When ScBeC2 (Amm2) is calculated with r²SCAN, the calculated density is 3.32 g/cc, the energy relative to the most stable decomposition products is 217 meV atom⁻¹, the cohesive energy per atom is 5.99 eV/atom and the DOS at the Fermi level is 0.40 per eV per atom.
When RbAuCl$_4$ (C2/c) is calculated with r2SCAN+rVV10, the calculated density is 4.17 g/cc, the energy relative to the most stable decomposition products is -94 meV atom⁻¹ and the cohesive energy per atom is 2.80 eV/atom. As measured, RbAuCl4 (C2/c) has a density of 3.95 g/cm³.
When UPtAs (P6$_3$/mmc) is calculated with BEEF-vdW, the calculated density is 13.29 g/cc and the DOS at the Fermi level is 1.66 per eV per atom.
When Ga3Al2As5 (C2) is calculated with r²SCAN, the calculated density is 4.64 g/cc, the energy relative to the most stable decomposition products is 3 meV atom⁻¹ and the cohesive energy per atom is 3.52 eV/atom.
We ran r²SCAN on BaLa$_2$PdO$_5$ (P4/mbm) and found that its calculated density is 7.09 g/cc, its energy relative to the most stable decomposition products is -29 meV atom⁻¹ and its cohesive energy per atom is 6.03 eV/atom.
We ran r²SCAN on CaBe$_2$N$_2$ (I4/mmm) and found that its calculated density is 3.21 g/cc, its energy relative to the most stable decomposition products is 28 meV atom⁻¹ and its cohesive energy per atom is 5.10 eV/atom.
When NaLu$_2$RuO$_6$ (P2$_1$/c) is calculated with r²SCAN, the calculated density is 8.00 g/cc, the energy relative to the most stable decomposition products is 25 meV atom⁻¹ and the cohesive energy per atom is 5.92 eV/atom.
We ran r²SCAN on LiY4RhSi4 (P21/m) and found that its calculated density is 4.77 g/cc, its energy relative to the most stable decomposition products is 20 meV atom⁻¹, its cohesive energy per atom is 5.10 eV/atom and its DOS at the Fermi level is 0.39 per eV per atom.
When CuAu I is calculated with r²SCAN, the calculated density is 14.89 g/cc, the energy relative to the most stable decomposition products is -8 meV atom⁻¹, the cohesive energy per atom is 3.71 eV/atom and the DOS at the Fermi level is 0.28 per eV per atom. As measured, CuAu (tetra-auricupride, P4/mmm) has a density of 15.03 g/cm³.
We ran r2SCAN+U on MnO(SO4) (P4/n) and found that its calculated density is 3.93 g/cc.
We ran r2SCAN+U on Ti6O11 (Amm2) and found that its calculated density is 3.76 g/cc, its energy relative to the most stable decomposition products is 55 meV atom⁻¹ and its DOS at the Fermi level is 0.15 per eV per atom.
When montroydite (HgO) (Pnma) is calculated with r²SCAN, the calculated density is 10.74 g/cc and the cohesive energy per atom is 2.05 eV/atom. When it is measured, the density is 11080 kg/m³ (montroydite) and the cohesive energy is 401.32 kJ/mol (298 K).
When Rb3CuAg2Sb2 (C2/m) is calculated with r²SCAN, the calculated density is 4.89 g/cc, the energy relative to the most stable decomposition products is 33 meV atom⁻¹ and the cohesive energy per atom is 2.49 eV/atom.
When BaCu$_2$ZnSe$_3$ (P4$_2$/mmc) is calculated with r2SCAN+rVV10, the calculated density is 5.87 g/cc, the cohesive energy per atom is 3.74 eV/atom and the DOS at the Fermi level is 0.003 per eV per atom.
We ran r²SCAN on RhSbO$_4$ (Cmmm) (nonmagnetic calculation) and found that its calculated density is 7.18 g/cc, its cohesive energy per atom is 4.50 eV/atom and its DOS at the Fermi level is 0.057 per eV per atom.
We ran r2SCAN+rVV10 on Cs$_2$AgBiI$_6$ (I4/m) and found that its calculated density is 5.21 g/cc, its energy relative to the most stable decomposition products is 9 meV atom⁻¹ and its cohesive energy per atom is 2.60 eV/atom.